Simulation summary

## CrB-type VB in Cmcm, -0.75% uniaxial strain along [100]
PBEsol+DMFT results
largest long-lived d-shell local moment in the paramagnetic state: 0.101 μ_B
largest instantaneous d-electron local moment: 1.763 μ_B
quasiparticle mass enhancement: 1.176

## Co3Pd2Ni3 in P3m1
PBEsol+DMFT results
largest long-lived d-shell local moment in the paramagnetic state: 1.324 μ_B
largest instantaneous d-electron local moment: 1.789 μ_B
quasiparticle mass enhancement: 2.850

## Al2C3Ti2 in C2/m, No. 12
PBEsol+DMFT results
largest long-lived d-shell local moment in the paramagnetic state: 0.091 μ_B
largest instantaneous d-electron local moment: 1.494 μ_B
quasiparticle mass enhancement: 1.067

## MnNa2Se4Si in P-4, No. 81
PBEsol+DMFT results
largest long-lived d-shell local moment in the paramagnetic state: 4.792 μ_B
largest instantaneous d-electron local moment: 4.814 μ_B

## Mn3N in P6_322, No. 182, (10-10)-plane biaxial strain: -1.6%
PBEsol+DMFT results
largest long-lived d-shell local moment in the paramagnetic state: 3.030 μ_B
largest instantaneous d-electron local moment: 3.350 μ_B

## Co2NiPt in P4/mmm, No. 123, (001)-plane biaxial strain: -2.4%
PBEsol+DMFT results
largest long-lived d-shell local moment in the paramagnetic state: 1.132 μ_B
largest instantaneous d-electron local moment: 1.723 μ_B
quasiparticle mass enhancement: 2.780

## Mn3Co2PtNi2 in Fmm2, +1.2% biaxial strain in the (001) plane
PBEsol+DMFT results
largest long-lived d-shell local moment in the paramagnetic state: 3.218 μ_B
largest instantaneous d-electron local moment: 3.456 μ_B

## NiP3Rh4Sr2 in P-4m2, No. 115, (100)-plane biaxial strain: +1%
PBEsol+DMFT results
largest long-lived d-shell local moment in the paramagnetic state: 0.246 μ_B
largest instantaneous d-electron local moment: 1.190 μ_B
quasiparticle mass enhancement: 1.348